Computed values

an SnS-type monolayer of SnSe, at -2% strain along the armchair axis with the other axis held, in a form with the polar displacement turned along the zigzag axis, on the polar form's lattice by r2SCAN+rVV10 (remark: not checked against measurements) → total energy with respect to the polar structure 37.33 meV per 4-atom cell